{"compound": "third transition state in the aqueous cleavage of the Si-Sb bond of SiF3-SbH2 (a cluster model of antimony-doped silicon) by F⁻", "system": "3 further explicit waters, etchant at 1 mol/L, associative path; at this point: Si-Sb breaks", "method": "ωB97M-V/SMD//B3LYP-D4", "Si–Sb(leaving group) Wiberg bond index": 0.12, "IAO partial charge of the central Si [e]": 2.03, "IAO charge on the leaving Sb [e]": -0.59}